Calculated properties

| compound | case | method | remark | result |
|---|---|---|---|---|
| amorphous GeO2 | reaction Ge-O + CH3OH → Ge-OCH3 + H-O of one molecule with one Ge-O bond, at one 1.76 Å bond picked as typical, with the attacked Ge bonded to 4 O, and the leaving O to 2 Ge at an angle of 116° to the bond | r²SCAN+rVV10 | this method missed its lab check on reaction energies; a learned potential made the glass | ΔGr (T = 25 °C, pi = 1 bar for every gas) 0.79 eV; ΔGr (T = 400 °C, pi = 1 bar for every gas) 1.47 eV; ΔGr (T = 900 °C, pi = 1 bar for every gas) 2.32 eV |
| WO3 in non-crystalline form | reaction W-O + H2S → W-SH + H-O of one molecule with one W-O bond, representative scissile bond of 1.93 Å, attacked W center 6-fold coordinated by O, departing O 2-fold by W with a bond angle of 109° | r²SCAN+rVV10 | this method missed its lab check on reaction energies; a learned potential made the glass; its cells are open ones, with large voids; the search is unsure in glasses with a metal; the attacked bond doesn't fully break | ΔGr (T = 25 °C, pi = 1 bar for every gas) 0.69 eV; ΔGr (T = 400 °C, pi = 1 bar for every gas) 1.33 eV; ΔGr (T = 900 °C, pi = 1 bar for every gas) 2.13 eV |
| SrTiO3 in non-crystalline form | reaction Sr-O + HF → Sr-F + H-O of one molecule with one Sr-O bond, one Sr–O bond (2.55 Å, chosen for a low saddle-point energy), Sr under attack 6-fold coordinated by O, leaving O shared by 1 Ti and 3 Sr at 93°, 100° and 143° to the bond | r²SCAN+rVV10 | this method missed its lab check on reaction energies; a learned potential made the glass; other bonds change too; the search is unsure in glasses with a metal; the molecule falls apart with no barrier; the attacked bond doesn't fully break | ΔGr (T = 25 °C, pi = 1 bar for every gas) -1.25 eV; ΔGr (T = 400 °C, pi = 1 bar for every gas) -0.71 eV; ΔGr (T = 900 °C, pi = 1 bar for every gas) -0.02 eV |
| porous organosilicate glass (SiCOH) with a CH3:Si ratio of 2:3 (Si27C18O45H54 model) | reaction Si-CH3 + HBr → Si-Br + CH4 of one molecule with one Si-CH3 bond, a single typical 1.84 Å bond between the attacked Si (bound to 3 O, 1 C) and the leaving C (bound to 3 H, 1 Si, angles to the bond 110°, 110°, 112°) | r²SCAN+rVV10 | this method missed its lab check on reaction energies; the glass is a bond-switching model | ΔG of reaction with the byproduct outgassed at 25 °C, 1 bar per gas -0.86 eV; ΔG of reaction with the byproduct outgassed at 400 °C, 1 bar per gas -0.82 eV; ΔG of reaction with the byproduct outgassed at 900 °C, 1 bar per gas -0.73 eV |
| TiSi2O6 in non-crystalline form | reaction Si-O + H2O → Si-OH + H-O of one molecule with one Si-O bond, one scissile bond (1.61 Å, chosen for a low TS), attacked Si center bound to 4 O, leaving-group O to 1 Si and 2 Ti at 111° and 138° to the scissile bond | r²SCAN+rVV10 | this method missed its lab check on reaction energies; a learned potential made the glass; other bonds change too; the search is unsure in glasses with a metal; the attacked bond doesn't fully break; counted from a lower form of the glass | ΔGr (T = 25 °C, pi = 1 bar for every gas) 0.09 eV; ΔGr (T = 400 °C, pi = 1 bar for every gas) 0.73 eV; ΔGr (T = 900 °C, pi = 1 bar for every gas) 1.54 eV |
| Si2N2O in non-crystalline form | reaction Si-N + H2S → Si-SH + H-N of one molecule with one Si-N bond, one typical site, r(Si–N) = 1.73 Å, CN of attacked Si = 1 O + 3 N, CN of leaving N = 3 Si, θ(Si–N–Si) = 108°, 111° from the reacting bond | r²SCAN+rVV10 | this method missed its lab check on reaction energies; a learned potential made the glass; the attacked bond doesn't fully break | ΔGr (T = 25 °C, pi = 1 bar for every gas) 4.14 eV; ΔGr (T = 400 °C, pi = 1 bar for every gas) 4.81 eV; ΔGr (T = 900 °C, pi = 1 bar for every gas) 5.66 eV |
| In2O3 in non-crystalline form | reaction In-O + NH3 → In-NH2 + H-O of one molecule with one In-O bond, one In–O bond (2.1 Å, chosen for a low saddle-point energy), In under attack 5-fold coordinated by O, leaving O 4-fold by In at 109°, 122° and 123° to the bond | r²SCAN+rVV10 | this method missed its lab check on reaction energies; a learned potential made the glass; other bonds change too; the search is unsure in glasses with a metal; includes a lasting rearrangement of the glass | ΔGr (T = 25 °C, pi = 1 bar for every gas) 1.18 eV; ΔGr (T = 400 °C, pi = 1 bar for every gas) 1.84 eV; ΔGr (T = 900 °C, pi = 1 bar for every gas) 2.68 eV |
| Hf2Si2O5N2 in non-crystalline form | reaction Si-O + HBr → Si-Br + H-O of one molecule with one Si-O bond, representative site, bond length 1.68 Å, first shell of attacked Si: 2 O + 2 N, first shell of leaving O: 1 Si + 2 Hf at 92° and 127° to the bond | r²SCAN+rVV10 | this method missed its lab check on reaction energies; a learned potential made the glass; other bonds change too; the search is unsure in glasses with a metal; the molecule falls apart with no barrier; the attacked bond doesn't fully break | ΔGr (T = 25 °C, pi = 1 bar for every gas) 1.49 eV; ΔGr (T = 400 °C, pi = 1 bar for every gas) 2.09 eV; ΔGr (T = 900 °C, pi = 1 bar for every gas) 2.86 eV |